First-principles data

Q: What does DFT-HSE06 give for a neutral H interstitial in WN (space group Pm-3m) (48-atom cell, N-rich) (remark: doubtful: it includes the strain energy of another functional's geometry)?
A: The formation energy is 0.39 eV.

Task: estimate the DFT (LDA) result for Pd2P (space group Cmc21, no. 36).
Answer: density of states N(E) averaged over approximately EF ± 0.4 eV 0.341 states/eV per atom

Task: estimate the DFT-r2SCAN result for an In_Sn center in Sn2Rh (space group I4/mcm, no. 140) (1 of 16 replaced).
Answer: density of states N(E) averaged over approximately EF ± 0.4 eV 0.363 states/eV per atom

Q: What does SevenNet-0 (machine-learned potential) give for a Pb_Al center in AlNiTh (space group P31m, no. 157) (1 of 9 replaced)?
A: The substitution energy E_sub is 0.83 eV.

Task: estimate the PBEsol+DMFT result for CoLaSb2 (space group P4/nmm, no. 129).
Answer: max. long-lived d moment (PM state) 0.688 μB and largest instantaneous d-electron local moment 1.509 μB

Q: What does DFT-r2SCAN give for Pd substituting for Ni in Sc5Ni2Sn (space group Fmmm) (1 in 8)?
A: The density of states N(E) averaged over approximately EF ± 0.4 eV is 1.051 states/eV per atom.

Task: estimate the RS-DDH result for Ba2SbH (space group P4/nmm, no. 129).
Answer: computed E_gap 1.18 eV

Task: estimate the PET-MAD-S 1.6 (machine-learned potential) result for TaCa3N3 (space group Cmcm, no. 63).
Answer: modulus of rigidity (Hill average) 49.73 GPa, Young's modulus (Voigt–Reuss–Hill average) 124.5 GPa, ν_VRH 0.251, speed of sound (longitudinal, polycrystalline) 5.566 km/s, transverse elastic wave velocity in the polycrystal 3.208 km/s and θD from elastic constants 413.7 K

Task: estimate the DFT (LDA) result for AlCu5Co (space group I4mm, no. 107).
Answer: density of states N(E) averaged over approximately EF ± 0.2 eV 0.954 states/eV per atom and max. atomic spin moment ms 0.000 μB

Q: What does DFT-PBEsol give for Zn2Co3Ge2(0001) (space group R-3m, no. 166) (6.4 Å thick)?
A: The E_surf is 1.55 J/m^2.

Q: What does r²SCAN+D3(BJ)-ATM give for Ga2CuAsSe2(010) (space group Cmc21, no. 36) (10.3 Å thick)?
A: The IP is 5.01 eV.

Task: estimate the r²SCAN+SOC result for a neutral Vac_As center (site 1 of 2) in YLa5As6 (space group C2/m, no. 12) (36-atom cell, μi = μi(pure element)) (remark: doubtful: it includes the strain energy of another functional's geometry).
Answer: formation energy 3.75 eV

Task: estimate the DFT-PBEsol result for Zr5Te4(101) (space group I4/m, no. 87) (7.2 Å thick).
Answer: E_surf 1.34 J/m^2

Task: estimate the DFT-r2SCAN result for a Ge_Sn center in Cu3Au-type SnNi3 (1 of 8 replaced).
Answer: substitution energy E_sub -0.28 eV

Task: estimate the MACE-MPA-0 (machine-learned potential) result for an Au_Pt center in Pt4ThGe12 (space group Im-3, no. 204) (1 of 8 replaced).
Answer: substitution energy E_sub 1.39 eV

Q: What does r²SCAN+rVV10 give for Cd substituting for Al (site 2 of 2) in In4Al2NP5 (space group Pm) (1 in 4)?
A: The substitution energy E_sub is 2.01 eV.